{"compound": "low-density amorphous structure of InGaZnO4 at 4.75 grams per cubic centimetre", "system": "O atom (bonded to 2 In and 1 Ga at 1.91 to 2.12 Å), quenched, defect-free, sample ID 4", "method": "HSE06 on r2SCAN geometries", "remark": "such values missed their lab check; a learned potential made the glass", "¹⁷O quadrupolar coupling constant C_Q [MHz]": 6.23}